{"compound": "fluorinated α-Al2O3(0001), with 15.3 F per nm²", "system": "reaction Al(OH)* + F* + H2O(g) → Al(OH)2* + HF(g) at a top Al atom (originally bonded to 3 O and 3 F), 1.37 nm² cell", "method": "rev-vdW-DF2//r2SCAN+rVV10", "remark": "not checked against measurements", "ΔE of ligand uptake [eV]": 0.29}